DFT results

Within HSE06 + spin-orbit coupling, the ZnxCd1−xSe (x = 0.3125)–HgxMg1−xSe (x = 0.3125) heterointerface, coherently strained to (001)-oriented Zn0.25Cd0.75Se is found to have an electron barrier from the first layer into the second of 0.0956 eV, a hole barrier from the first layer into the second of 0.267 eV, a theoretical first layer's gap of 1.56 eV and a theoretical second layer's gap of 1.92 eV.